[optB88-vdW] PdF2-type MgF2: energy relative to the rutile phase = 41.75 meV/atom
[RPA@r2SCAN] gamma-MgH2 (space group Pbcn), started as Pca21: energy relative to the rutile phase = 0.23 meV/atom